{"compound": "Nd2Pd3Sb4", "space_group": "P4/nmm", "method": "r2SCAN+rVV10", "mass density [g/cm^3]": 8.69}